DFT results

| formula | system | method | remark | C_Q (e²qQ/h) of ¹⁷O [MHz] | EFG asymmetry parameter η |
|---|---|---|---|---|---|
| low-density non-crystalline InGaZnO₄ (mass density 4.75 g/cm³) | O atom (bonded to 2 In and 1 Zn; 3.91 Å from the defect) at an O vacancy (charge 0; the missing O was bonded to 2 In and 1 Ga; nearest metals Ga at 1.4 Å, In at 1.7 Å, In at 2.3 Å, Ga at 3.3 Å and Zn at 3.8 Å) | r2SCAN | such values missed their lab check; a learned potential made the glass | 4.10 | 0.63 |